Simulation summary

Within r²SCAN, V substituting for Cr (9-fold site) in Cr2As (P4/nmm) (1 in 16) (remark: doubtful: the cells may be in different spin or electronic states, so their differences needn't come from the stated change) is found to have a lattice constant a of 3.807 Å, a lattice constant c of 6.550 Å, a mean distance from the doped site to its 9 nearest neighbours of 2.792 Å and a change in volume per atom of 2.241 %.